W in place of one Ti atom 0.6 Å below the Si/Ti-terminated C54-TiSi2(131) surface (axes a < b < c) was studied in BEEF-vdW on rescaled rev-vdW-DF2 geometries (remark: the same calculation in rev-vdW-DF2 missed its lab check on pure metals), where its substitution energy E_sub (W on the Ti site, elemental solid reference states) equals 0.55 eV and its segregation energy ΔE_seg referenced to a like site 4.6 Å beneath the surface (negative values favour this site) equals 0.01 eV.